Calculated properties

Within r2SCAN meta-GGA, Y2PdGa (Amm2, #38) is found to have a mean Bader charge on yttrium atoms of 1.60 e, a mean Bader charge on palladium atoms of -1.77 e and a mean Bader charge on gallium atoms of -1.43 e. Within r2SCAN meta-GGA, MnPd3Cu2 (Cmmm, #65) is found to have a mean Bader charge on manganese atoms of 0.91 e, a mean Bader charge on palladium atoms of -0.44 e and a mean Bader charge on copper atoms of 0.20 e. SrCu3Zn (Imma) was studied in r2SCAN meta-GGA, where its mean Bader charge on strontium atoms equals 1.38 e, its mean Bader charge on copper atoms equals -0.40 e and its mean Bader charge on zinc atoms equals -0.18 e. Within r2SCAN meta-GGA, Zr4ZnSb (P4/mcc, #124) is found to have a mean Bader charge on zirconium atoms of 0.73 e, a mean Bader charge on zinc atoms of -1.51 e and a mean Bader charge on antimony atoms of -1.41 e.